Calculated properties

In-Ga-Zn oxide (amorphous, 1:1:4 metal atomic ratio), Zn atom (bonded to 4 O at 1.98 to 2.08 Å), pristine structure from quench run 1 / r2SCAN with semicore states (remark: such values missed their lab check; a learned potential made the glass) / C_Q(⁶⁷Zn) 38.6 MHz
amorphous ternary oxide containing gallium and zinc in a mole ratio of 5 to 1, Zn atom (bonded to 4 O; 2.90 Å from the defect) at interstitial H (charge -1; as a hydroxyl; nearest metals Ga at 2.4 Å, Ga at 2.4 Å, Zn at 2.9 Å, Ga at 2.9 Å and Ga at 3.3 Å) / r²SCAN (remark: such values missed their lab check; a learned potential made the glass; metals trap two of the electrons, and in HSE06 such forms are almost never as stable as charge +1; the sign means little, as η is near 1) / C_Q(⁶⁷Zn) 7.8 MHz / asymmetry parameter of the nuclear quadrupole interaction 0.97
In-Ga-Zn oxide (amorphous, 1:3:6 metal atomic ratio), Zn atom (bonded to 3 O; to 4 O without the defect; 2.12 Å from the defect) at an O vacancy (charge 0; the missing O was bonded to 2 Ga and 2 Zn; nearest metals Ga at 1.4 Å, Ga at 1.6 Å, Zn at 2.1 Å, Zn at 2.5 Å and Zn at 3.3 Å) / LAK on r2SCAN geometries (remark: such values missed their lab check; a learned potential made the glass) / C_Q(⁶⁷Zn) 35.8 MHz
amorphous ternary oxide containing gallium and zinc in a mole ratio of 1 to 5, Zn atom (bonded to 4 O; 3.63 Å from the defect) at an O vacancy holding two H (charge 0; as two H on metals; the missing O was bonded to 2 Ga and 1 Zn; nearest metals Ga at 1.7 Å, Zn at 1.9 Å, Ga at 2.9 Å, Zn at 3.4 Å and Zn at 3.6 Å) / r²SCAN (remark: such values missed their lab check; a learned potential made the glass; includes a lasting rearrangement of the glass) / C_Q(⁶⁷Zn) 35.5 MHz / asymmetry parameter of the nuclear quadrupole interaction 0.15